First-principles data

TiCr2 in #227, Nb dopant on a Ti site (Nb_Ti), 1 out of 8 / r²SCAN-L (remark: doubtful: it includes the strain energy of another functional's geometry) / ΔE_sub 0.01 eV
NaHgF3 in #161, (11-20) slab, 5.9 Å slab / HSE06 / average nearest-neighbor distance 2.162 Å / film thickness measured between the outermost atomic centers 4.831 Å / min. internuclear distance 2.028 Å
Pt3Ni4 in #71 / OFR2 (remark: doubtful: it includes the strain energy of another functional's geometry) / E_form -0.08 eV per atom
ScPtPdZn in #119, neutral Pt vacancy defect (Vac_Pt), 32 atoms per supercell, pure elements as reference / SevenNet-0 (machine-learned potential) / formation energy E_f 2.25 eV
ilmenite zinc metastannate, (10-11) slab, 17.5 Å slab / PBEsol / ionisation energy 6.79 eV
SrCaNI in #186, S dopant on an I site (S_I), 1 out of 8 / vdW-DF2 / cell spin magnetic moment 1 Bohr magnetons / largest on-site spin moment 0.339 Bohr magnetons
SrZnSi in #194 / PBEsol / E_form -0.46 eV per atom
PtPdCu2 in #225, (110) slab, 6.3 Å slab / r²SCAN+SOC / E_vac − EF 5.20 eV